Q: What does DD-r²SCANH with spin-orbit coupling give for garnet-type Ga$_{3}$Na$_{3}$Te$_{2}$O$_{12}$?
A: The offset of the lowest direct gap above the band gap computed with DD-r²SCANH is 0.00 eV.

Task: estimate the DD-r²SCANH with spin-orbit coupling result for tetragonal Ga$_{2}$CuAgSe$_{4}$ (I-4).
Answer: offset of the lowest direct gap above the band gap computed with DD-r²SCANH 0.00 eV

Q: What does DD-r²SCANH with spin-orbit coupling give for orthorhombic strontium tellurate (Pbcn)?
A: The offset of the lowest direct gap above the band gap computed with DD-r²SCANH is 0.02 eV.

Q: What does DD-r²SCANH with spin-orbit coupling give for orthorhombic Sr$_{2}$OCl$_{2}$ (Ibam)?
A: The offset of the lowest direct gap above the band gap computed with DD-r²SCANH is 0.04 eV.

Q: What does DD-r²SCANH give for rhombohedral C3A (R3c)?
A: The offset of the lowest direct gap above the band gap computed with DD-r²SCANH is 0.03 eV.

Task: estimate the DD-r²SCANH result for wollastonite (monocalcium silicate) (P-1).
Answer: offset of the lowest direct gap above the band gap computed with DD-r²SCANH 0.17 eV

Q: What does DD-r²SCANH with spin-orbit coupling give for tetragonal HgMgSe$_{2}$ (I-42d)?
A: The offset of the lowest direct gap above the band gap computed with DD-r²SCANH is 0.00 eV.

Q: What does DD-r²SCANH with spin-orbit coupling give for orthorhombic scandium tungstate?
A: The offset of the lowest direct gap above the band gap computed with DD-r²SCANH is 0.10 eV.

Q: What does DD-r²SCANH with spin-orbit coupling give for monoclinic AlCdAgTe$_{3}$ (Cm)?
A: The offset of the lowest direct gap above the band gap computed with DD-r²SCANH is 0.00 eV.

Q: What does DD-r²SCANH with spin-orbit coupling give for monoclinic CdAg$_{2}$SiTe$_{3}$Se (Cm)?
A: The offset of the lowest direct gap above the band gap computed with DD-r²SCANH is 0.00 eV.

Q: What does DD-r²SCANH with spin-orbit coupling give for Mg2Hg2CdSe5 (I-4m2)?
A: The offset of the lowest direct gap above the band gap computed with DD-r²SCANH is 0.00 eV.

Q: What does DD-r²SCANH with spin-orbit coupling give for CsLa2CuSe4 (Cmcm)?
A: The offset of the lowest direct gap above the band gap computed with DD-r²SCANH is 0.05 eV.

Task: estimate the DD-r²SCANH with spin-orbit coupling result for LaSi3N5 (P212121).
Answer: offset of the lowest direct gap above the band gap computed with DD-r²SCANH 0.07 eV

Q: What does DD-r²SCANH with spin-orbit coupling give for rhombohedral AlCdSbSe (R3m)?
A: The offset of the lowest direct gap above the band gap computed with DD-r²SCANH is 0.00 eV.

Task: estimate the DD-r²SCANH with spin-orbit coupling result for tetragonal Cd$_{5}$Te$_{4}$S (I-4).
Answer: offset of the lowest direct gap above the band gap computed with DD-r²SCANH 0.00 eV

Task: estimate the DD-r²SCANH with spin-orbit coupling result for monoclinic HgTeSe$_{2}$ (C2/m).
Answer: offset of the lowest direct gap above the band gap computed with DD-r²SCANH 0.25 eV